Computed values

At the PBEsol level, the PtNi₄ (110) surface [I4/m, No. 87] (8.0 Å film) shows a specific surface energy of 2.66 J m⁻².
According to r²SCAN, the Ta₄W₃ (010) surface [Cm, No. 8] (8.0 Å film) has a specific surface energy of 3.49 J m⁻².